DFT results

## a-InGaZnO₄ (low density, 4.75 g/cc), O atom (bonded to 2 In and 1 Zn; 3.75 Å from the defect) at an O vacancy holding one H (charge +1; as H on metal; the missing O was bonded to 1 Ga and 3 Zn; nearest metals Ga at 1.7 Å, Zn at 2.0 Å, Zn at 2.3 Å, Zn at 2.6 Å and Ga at 3.8 Å)
LAK on r²SCAN geometries results
remark: such values missed their lab check; a learned potential made the glass
¹⁷O quadrupolar coupling constant C_Q: 4.49 MHz

## a-InGaZnO (In:Ga:Zn = 2:1:2), O atom (bonded to 3 In and 1 Zn; 2.00 Å from the defect) at interstitial H (charge -1; as a hydroxyl; nearest metals Zn at 2.6 Å, In at 2.7 Å, In at 2.7 Å, Zn at 2.9 Å and In at 2.9 Å)
HSE06 on r²SCAN geometries results
remark: such values missed their lab check; a learned potential made the glass; it may ionize in a larger cell; metals trap two of the electrons, and in HSE06 such forms are almost never as stable as charge +1
¹⁷O quadrupolar coupling constant C_Q: -3.06 MHz